r2SCAN on HSE06 geometries run on wurtzite GaN [P63mc], Sc on Ga's site next to a vacancy of Ga, charge 0, spin 3/2, about Cs symmetry, nucleus: Ga with 4 N at 1.92 to 1.94 Å, 3.9 Å from the atom with the most spin, mean of 2 alike (remark: the isotropic part lacks core polarization; in a test radical the isotropic part was over 25% off the all-electron value) finished: Fermi contact term for ⁶⁹Ga = -33.1 MHz, dipolar hyperfine coupling T(⁶⁹Ga) (A∥ = A_iso + 2T) = -0.25 MHz
r2SCAN on HSE06 geometries run on zinc-blende GaP [F-43m], Cd on Ga's site next to Mg on Ga's site, charge -1, spin 1/2, about Cs symmetry, nucleus: Ga with 4 P at 2.30 to 2.37 Å, 2.3 Å from the atom with the most spin, mean of 2 alike (remark: the isotropic part lacks core polarization; in a test radical the isotropic part was over 25% off the all-electron value) finished: Fermi contact term for ⁶⁹Ga = -35.9 MHz, dipolar hyperfine coupling T(⁶⁹Ga) (A∥ = A_iso + 2T) = -1.39 MHz
DD-PBE0 on HSE06 geometries run on beta-gallium sesquioxide [#12], point defect Nb_Ga, charge +1, spin 1/2, on the Ga site with 6 O at a mean 2.00 Å, about Cs symmetry, nucleus: Ga with 4 O at 1.82 to 1.88 Å, 3.49 Å from the atom with the most spin, mean of 2 alike (remark: rough, as it's sensitive to the k-mesh; the isotropic part lacks core polarization) finished: Fermi contact term for ⁶⁹Ga = 13.2 MHz, dipolar hyperfine coupling T(⁶⁹Ga) (A∥ = A_iso + 2T) = 0.71 MHz